Computed values

## amorphous WO3, OH coverage 4.1 nm⁻² (native WOx model), reaction C5H13O2Si* + H2O → C5H14O3Si + H* at a full inhibitor layer of trimethoxy(propyl)silane (bound by Si(nPr)(OMe)3 + H* → SiC5H13O2* + CH4O; 2.0 per nm²), 1.46 nm² supercell, gas pressure 10 Pa
transition-state theory on optB88-vdW//r2SCAN+rVV10 results
remark: r2SCAN+rVV10 missed its lab check on layers' densities and losses; one patch of a glass that a learned potential made
common logarithm of the net per-site reaction rate in s⁻¹ at 150 °C, competition from other reactions ignored: -8.2
common logarithm of the net per-site reaction rate in s⁻¹ at 250 °C, competition from other reactions ignored: -6.6
common logarithm of the net per-site reaction rate in s⁻¹ at 350 °C, competition from other reactions ignored: -5.5
common logarithm of the net per-site reaction rate in s⁻¹ at 450 °C, competition from other reactions ignored: -4.7

## aminated monoclinic HfO2(001), with 3.8 bridging NH2 and 3.8 bridging OH per nm², reaction O-H* + MoO2Cl2 → O-MoO2Cl* + HCl, 1.06 nm² cell
r2SCAN+rVV10 results
remark: the saddle may be that of another motion; the slab has a lower form
H–Cl separation at the saddle point for the bond that forms: 4.25 Å
Mo–O separation at the saddle point for the bond that forms: 3.86 Å
O–H separation at the saddle point for the bond that breaks: 1.00 Å
lower bound on ν_imag of the transition state: 15 cm-1

## Si(100)-2×1:H, with a single H on every dimer atom, reaction Si-H* + MoO2(acac)2 → Si-(MoO2(acac)2·H)* (MoO2(acac)2 = bis(acetylacetonato)dioxomolybdenum), 2.36 nm² of surface per supercell
HSE06-D3(BJ)//r2SCAN+rVV10 results
remark: r2SCAN+rVV10 missed its lab check on barriers; a spin crossing wasn't calculated; the path was followed in a higher electronic state
energy barrier with respect to the adsorbed state: 1.14 eV
apparent barrier (transition state vs. separated reactants): 0.12 eV

## clean TiN(100) surface, reaction C7H5O2* → C7H5O* + O* at a full inhibitor layer of benzoic acid (bound by PhCOOH → C7H5O2* + ½ H2; 5.6 per nm²), 1.78 nm² of surface per supercell
transition-state theory on r2SCAN+rVV10 results
remark: this method missed its lab check on layers' densities and losses; the products may lie far above their lowest places; with estimated vibrations
log10 of the rate constant of the reverse reaction in s⁻¹ at 250 °C: 9.5

## bare Ru(0001) versus α-cristobalite SiO2(101) with 4.9 single silanols per nm², initial uptake of tricarbonyl(trimethylenemethane)ruthenium with no inhibitor, precursor at 10 Pa
transition-state theory on rev-vdW-DF2//r2SCAN+rVV10 (no better than guessing on published processes) results
remark: this method missed its lab check on sticking probabilities; first steps on ideal surfaces, not a film's selectivity; this approach missed its lab check on selectivity; uptake on Ru(0001) may be too high; uptake on hydroxylated cristobalite may be too low
base-10 logarithm of the ratio of the uptake rate on Ru(0001) to that on hydroxylated cristobalite at 150 °C: 13.4

## distorted bare cubic TaN(100) surface, reaction Hf(NMe2)4 → Hf(NMe2)3* + NMe2* (Hf(NMe2)4 = tetrakis(dimethylamido)hafnium) at a full inhibitor layer of ethanol (bound by EtOH → C2H5O* + ½ H2; 7.8 per nm²), 1.54 nm² supercell, gas pressure 10 Pa
transition-state theory on optB88-vdW//r2SCAN+rVV10 results
remark: not checked against measurements; a structure isn't fully relaxed; from a constrained structure, not a true saddle; its electronic state is in doubt; the ideal slab's distortion is peculiar to this cell; the inhibitors move aside, over an unknown barrier; with estimated vibrations
log10 of the rate constant from the adsorbed state in s⁻¹ at 250 °C: -37.7

## bare W(110), reaction Hf(NMe2)4 → C8H23HfN4* + H* (by C-H scission; Hf(NMe2)4 = tetrakis(dimethylamido)hafnium) at a full inhibitor layer of 1-hexene (bound by BuCHCH2 → C6H11* + ½ H2; 3.4 per nm²), less one molecule per cell,, 1.48 nm² cell
r2SCAN+rVV10 results
remark: not checked against measurements
apparent barrier (transition state vs. separated reactants): -0.02 eV
energy barrier with respect to the adsorbed state: 0.92 eV
change in transition-state energy on inhibition, inhibited minus uninhibited, most favourable site on each surface: 3.60 eV
reaction energy to the adsorbed products, relative to the separated reactants: -0.72 eV

## clean (110) facet of Mo, MoOF4 adsorbed on a full inhibitor layer of (dimethylamino)trimethylsilane (bound by SiMe3(NMe2) → SiC5H14N* + ½ H2; 2.0 per nm²), less one molecule per cell,, 1.54 nm² of surface per supercell
r2SCAN+rVV10 results
shortest Mo–Mo distance between the molecule and the surface: 2.47 Å

## a-Si3N4 with 4.3 NH2/nm² and 4.3 NH/nm², reaction N-H* + Ru(EtCp)2 → N-Ru(EtCp)* + EtCpH (Ru(EtCp)2 = bis(ethylcyclopentadienyl)ruthenium) at a full inhibitor layer of pinacolborane (bound by HBpin + H* → BC6H12O2* + H2; 1.7 per nm²), 1.16 nm² supercell, gas pressure 10 Pa
transition-state theory on r2SCAN+rVV10 results
remark: not checked against measurements; its edge-sharing tetrahedra may be unusually reactive; one patch of a glass that a learned potential made; the slab has a lower form; with estimated vibrations
log10 k_des (k_des in s⁻¹) for the gaseous product at 250 °C: 8.2
log10 of the reactive sticking coefficient at 250 °C: -25.0

## Si0.5Ge0.5(100) with Si-OH and Ge-H on every dimer, zigzagging between the two sides of the row, reaction O-[C3H9Si]* + HfCl4 → O-HfCl3* + [C3H9Si]Cl at a full inhibitor layer of (dimethylamino)trimethylsilane (bound by SiMe3(NMe2) + H* → SiC3H9* + C2H7N; 3.3 per nm²), less one molecule per cell,, 1.22 nm² supercell, gas pressure 10 Pa
transition-state theory on optB88-vdW//r2SCAN+rVV10 results
remark: not checked against measurements; one random arrangement of the alloy; with estimated vibrations
common logarithm of the net per-site reaction rate in s⁻¹ at 150 °C, competition from other reactions ignored: -14.2
common logarithm of the net per-site reaction rate in s⁻¹ at 250 °C, competition from other reactions ignored: -11.5
common logarithm of the net per-site reaction rate in s⁻¹ at 350 °C, competition from other reactions ignored: -9.8

## a-SiO2 (4.1 OH/nm²), MoO2Cl2 adsorbed on a full inhibitor layer of octylphosphonic acid (bound by OctPO3H2 + OH* → PC8H18O3* + H2O; 4.1 per nm²), 1.45 nm² of surface per supercell
rev-vdW-DF2//r2SCAN+rVV10 results
remark: not checked against measurements; one patch of a glass that a learned potential made; the slab has a lower form
molecular ΔE_ads (negative for binding): -0.44 eV

## clean (0001) facet of Ru, reaction Hf(NMe2)4 → Hf(NMe2)3* + NMe2* (Hf(NMe2)4 = tetrakis(dimethylamido)hafnium) at a full inhibitor layer of p-toluidine (bound by toluidine → C7H8N* + ½ H2; 1.9 per nm²), 1.57 nm² of surface per supercell
optB88-vdW//r2SCAN+rVV10 results
remark: not checked against measurements; the inhibitors move aside, over an unknown barrier
reaction energy to the adsorbed products, relative to the separated reactants: -0.30 eV